[optB88-vdW] CsK3SeS5 (Cm) (remark: doubtful: it includes the strain energy of another functional's geometry): mixing energy relative to CsK3Se6 and CsK3S6 in the Cm structure = -2.359 meV per atom